First-principles data

rhombohedral lanthanum aluminium oxide, Ca-vacancy pair (CaLa–VO), most stable configuration of each charge state by HSE06 (remark: rough, as the host's stress is far from linear; not checked against measurements) => d(ET − EV)/dp, +1/0 level -3 meV/GPa, d(EC − ET)/dp, +1/0 level -6 meV/GPa